Crystal	Symmetry	System	Theory	Remark	Result
P diffusion along the symmetric tilt grain boundary of hcp Ru with boundary plane (10-11) and tilt axis [1-210]	-	-	r2SCAN	this method missed its lab check	substitutional P energy relative to the most stable P site there 0.00 eV; energy of substitutional P paired with an Ru-site vacancy, relative to the lowest-energy P state there 1.65 eV; energy penalty for P as an interstitial or interstitialcy relative to its most stable state there 1.97 eV
hydroxylated m-HfO2(-111) with terminal and bridging OH coverages of 2.3 and 2.3 nm⁻²	-	O atom (in C8H18HfO2; bonded to C and Hf) of the adsorbed product of the step O-H* + O-Hf(OtBu)3* → (O)2Hf(OtBu)2* + tBuOH (earlier: Hf(OtBu)4 binds at O-H and loses OtBu as tBuOH), surface coverage 0.76 nm⁻²	HSE06 ΔSCF on r2SCAN+rVV10 geometries	its lab check passed, but had no case like this; the product may have lower forms	O 1s BE (vs. E_vac of the adsorbate-free surface, one-point calibration to experiment) 536.03 eV; binding energy offset of the oxygen 1s photoemission peak from the substrate's own peak 0.84 eV
the gas-phase ligand exchange GeH2Cl2 + AlH3 → GeH3Cl + AlH2Cl	-	-	PW6B95-D3(BJ)//ωB97X-D3(BJ)	not checked against measurements	Δ‡H at 298 K (singlet PES, referenced to separated reactants) -21.0 kJ/mol
hydroxylated rutile SnO2(110) with terminal OH groups at 4.7 per nm² and bridging OH groups at 4.7 per nm²	-	surface O atom (bonded to Sn, and to Sn of the adsorbate; 0.1 Å above the adsorbate-free surface's top heavy atom) beside the adsorbed product of the step O-H* + O-Sn(NMe2)3* → (O)2Sn(NMe2)2* + HNMe2 (earlier: Sn(NMe2)4 binds at O-H and loses NMe2 as HNMe2), surface coverage 0.78 nm⁻²	PBEsol ΔSCF on r2SCAN+rVV10 geometries	its lab check passed, but had no case like this; the product may have lower forms	O 1s BE (vs. E_vac of the adsorbate-free surface, one-point calibration to experiment) 535.56 eV; binding energy offset of the oxygen 1s photoemission peak from the substrate's own peak -0.38 eV
one Ge interstitial in carbon-doped oxide (SiCOH) with one in four bridges being CH2	-	midgap Fermi level	HSE06 on r2SCAN geometries	not checked against measurements; the glass is a bond-switching model; no lower charge was tried	preferred charge state 0.00 e
α-cristobalite SiO2(101) with 4.9 single silanols per nm²	-	reaction O-WF5* + tBuOH → O-WF4(OtBu)* + HF (co-reactant's ligand exchange; following O-H* + WF6 → O-WF5* + HF; the grafted W is bonded to one O of the surface), 1.63 nm² cell	transition-state theory on HSE06-D3(BJ)//r2SCAN+rVV10	r2SCAN+rVV10 missed its lab check on barriers; a higher saddle may lie on the way	common logarithm of the rate coefficient in s⁻¹ for reaction from the adsorbed state at T = 100 °C -3.7; common logarithm of the rate coefficient in s⁻¹ for reaction from the adsorbed state at T = 200 °C -0.4; common logarithm of the rate coefficient in s⁻¹ for reaction from the adsorbed state at T = 300 °C 1.7; common logarithm of the rate coefficient in s⁻¹ for reaction from the adsorbed state at T = 400 °C 3.3
Al on Ga's site near the interface of pseudomorphic Al0.25Ga0.75N on GaN(0001)	-	1.6 Å into the GaN from interface 2, the N face, (000-1), of GaN against Al0.25Ga0.75N, at a site bonded to 4 N, Fermi level at the VBM of GaN, against fcc Al and α-Ga	HSE06	one site in one model; a hybrid's energy for a metal is a doubtful reference; not checked against measurements	defect formation energy in charge state 0 -1.86 eV
As2Se3	#12	As-site Ir, 4i Wyckoff site, 6 Se neighbours, mean distance 2.68 Å, most favourable growth conditions, Δμ_Ir = -1.58 eV and Δμ_As = -0.31 eV relative to the elemental phases	r2SCAN+rVV10 with HSE06 band edges	the defect may not keep this charge in a larger cell; not checked against measurements	E_form at the VBM (q = +2) 0.66 eV